First-principles data

We ran RPBE on carbon incorporated interstitially at a Σ = 5 symmetric tilt boundary ((310) boundary plane, [001] rotation axis) in NiAl with the CsCl structure (1.29 solute atoms per nm²) (remark: not checked against measurements) and found that its energy of segregation from the same kind of site in bulk NiAl to the most stable site (negative if bound) is -1.57 eV.